Calculated properties

Compound	System	Method	Remark	Result
CHCHCHCHCH(ads) → CHCHCCHCH(ads) + H(ads) on the Ni(111) surface	-	optB88-vdW//rev-vdW-DF2	the same calculation in rev-vdW-DF2 missed its lab check	forward activation barrier from the adsorbed reactant 0.39 eV
the reaction CH2CN* → CHCN* + H* on W(110)	-	RPBE//rev-vdW-DF2	-	forward activation barrier from the adsorbed reactant 0.92 eV
the reaction AlH* → Al* + H* on Al/Ni-terminated NiAl(110)	-	rev-vdW-DF2	this method missed its lab check	forward activation barrier from the adsorbed reactant 0.59 eV
reaction Si(CH3)2(N(C(CH3)(NCH3))(CH3))* → Me-amd* + Si(CH3)2* on Ru(0001)	Me-amd: N,N'-dimethylacetamidinate	optB88-vdW//rev-vdW-DF2	the same calculation in rev-vdW-DF2 missed its lab check	forward activation barrier from the adsorbed reactant 0.37 eV
the reaction C2H2* → CHC* + H* on Si-terminated TiSi(210) (axes b < c < a)	-	r2SCAN+rVV10//rev-vdW-DF2	the same calculation in rev-vdW-DF2 missed its lab check	forward activation barrier from the adsorbed reactant 1.46 eV; saddle-point energy with respect to the gaseous reactant -1.27 eV
the reaction NH3* → NH2* + H* on Mo(110) precovered with 7.1 CO per nm²	1.12 nm² cell	RPBE//rev-vdW-DF2	the layer rearranges into a higher form than its reference, and a lower one may exist	forward activation barrier from the adsorbed reactant 1.25 eV; transition-state energy relative to the separately adsorbed products 1.57 eV; coverage-induced shift of the transition-state energy from its clean-surface value, both relative to the gas phase 0.21 eV
SiH<sub>3</sub>N(CH<sub>3</sub>)<sub>2</sub>* → SiH<sub>2</sub>N(CH<sub>3</sub>)<sub>2</sub>* + H* on O-precovered, Si-terminated tetragonal MoSi<sub>2</sub>(112) (12.1 O/nm²)	supercell area of 1.24 nm²	RPBE//rev-vdW-DF2	the surface itself rearranges; the layer has a lower arrangement that the search missed; may include a further rebuilding of the surface	forward activation barrier from the adsorbed reactant 1.07 eV
reaction Rh(CH2CHCH)* → Rh* + CH2CHCH* on Si-terminated MnP-type RhSi(011) (axes b < a < c)	-	rev-vdW-DF2	this method missed its lab check; DFT didn't follow the whole path	forward activation barrier from the adsorbed reactant 0.44 eV
elementary step CH<sub>2</sub>NC* + * → CH<sub>2</sub>* + CN* on Cu(111)	-	rev-vdW-DF2	this method missed its lab check	forward activation barrier from the adsorbed reactant 1.19 eV
hfac loss from SiOC(CF<sub>3</sub>)(CHC(CF<sub>3</sub>)(O))* to give Si* and hfac* on Ir(211)	hfac: hexafluoroacetylacetonate	optB88-vdW//rev-vdW-DF2	the same calculation in rev-vdW-DF2 missed its lab check	forward activation barrier from the adsorbed reactant 1.19 eV
elementary step SiCl<sub>4</sub>* → SiCl<sub>3</sub>* + Cl* on NiSi(111) (Ni/Si termination, Si precoverage 2.6 nm⁻²)	supercell area of 1.16 nm²	optB88-vdW//rev-vdW-DF2	the same calculation in rev-vdW-DF2 missed its lab check on clean surfaces' barriers	forward activation barrier from the adsorbed reactant 0.65 eV; saddle-point energy with respect to the gaseous reactant 0.11 eV
reaction Ti(N(CH3)2)2Cp(NH)* → Ti(N(CH3)2)Cp(NH)* + N(CH3)2* on N/Ti-terminated TiN(100)	-	RPBE//rev-vdW-DF2	-	forward activation barrier from the adsorbed reactant 0.25 eV
reaction Al(hfac)(CH3)2* → Al(hfac)(CH3)* + CH3* on Al-terminated θ-CuAl2(001)	hfac: hexafluoroacetylacetonate	r2SCAN+rVV10//rev-vdW-DF2	the same calculation in rev-vdW-DF2 missed its lab check; the barrier may be too low, as DFT didn't follow the whole path	forward activation barrier from the adsorbed reactant 0.30 eV; saddle-point energy with respect to the gaseous reactant -2.31 eV
CH<sub>2</sub>NH(a) → CHNH(a) + H(a) on CoAl(110)-Al/Co	-	RPBE//rev-vdW-DF2	-	forward activation barrier from the adsorbed reactant 0.09 eV; saddle-point energy with respect to the gaseous reactant -1.02 eV
reaction Al(EtCp)I2* → AlI2* + (EtCp)* on Al/Ir-terminated IrAl(110)	-	optB88-vdW//rev-vdW-DF2	the same calculation in rev-vdW-DF2 missed its lab check; the barrier may be too low, as DFT didn't follow the whole path; the barrier may be far too high, as the path may not begin at the reactant's lowest pose	forward activation barrier from the adsorbed reactant 0.93 eV; saddle-point energy with respect to the gaseous reactant -2.52 eV
SiH<sub>4</sub>* → SiH<sub>3</sub>* + H* on Ru/Si-terminated RuSi(110) with the CsCl structure	-	r2SCAN+rVV10//rev-vdW-DF2	the same calculation in rev-vdW-DF2 missed its lab check; it probably has a faster way to split	forward activation barrier from the adsorbed reactant 0.44 eV; saddle-point energy with respect to the gaseous reactant -1.34 eV
SiH<sub>3</sub>OCH<sub>3</sub>* → SiH<sub>2</sub>OCH<sub>3</sub>* + H* on the Si-terminated TaSi<sub>2</sub>(10-12) surface	-	RPBE//rev-vdW-DF2	-	forward activation barrier from the adsorbed reactant 0.07 eV; saddle-point energy with respect to the gaseous reactant -0.16 eV
CH<sub>3</sub>O(ads) → CH<sub>3</sub>(ads) + O(ads) on the Rh(111) surface	-	RPBE//rev-vdW-DF2	-	forward activation barrier from the adsorbed reactant 1.39 eV
reaction Ti(C6H6)2* → Ti(cyclo[CCHCHCHCHCH])(C6H6)* + H* on Al-terminated Al3Ti(110)	-	optB88-vdW//rev-vdW-DF2	the same calculation in rev-vdW-DF2 missed its lab check; the barrier may be too low, as DFT didn't follow the whole path	forward activation barrier from the adsorbed reactant 0.73 eV; saddle-point energy with respect to the gaseous reactant -0.16 eV
the reaction SiClI3* → SiI3* + Cl* on Si-terminated CoSi2(111)	-	optB88-vdW//rev-vdW-DF2	the same calculation in rev-vdW-DF2 missed its lab check	forward activation barrier from the adsorbed reactant 0.91 eV; saddle-point energy with respect to the gaseous reactant 0.08 eV
CH<sub>3</sub>CH* → CH<sub>3</sub>* + CH* on Al-terminated RuAl(100)	-	RPBE//rev-vdW-DF2	-	forward activation barrier from the adsorbed reactant 1.69 eV
CHOH* → HCO* + H* on the Si-terminated NbSi<sub>2</sub>(10-12) surface	-	rev-vdW-DF2	this method missed its lab check; the surface itself rearranges	forward activation barrier from the adsorbed reactant 0.47 eV
the reaction MoO(NH2)(OH)* → MoO(H2O)(NH)* on Mo/N-terminated β-Mo2N(001)	-	optB88-vdW//rev-vdW-DF2	the same calculation in rev-vdW-DF2 missed its lab check	forward activation barrier from the adsorbed reactant 1.36 eV
splitting of adsorbed Ta(NH)Cl<sub>5</sub> into adsorbed Ta(NH)Cl<sub>4</sub> and one chlorine adatom on the nitrogen-terminated (10-11) plane of epsilon-phase TaN	-	r2SCAN+rVV10//rev-vdW-DF2	the same calculation in rev-vdW-DF2 missed its lab check	forward activation barrier from the adsorbed reactant 0.04 eV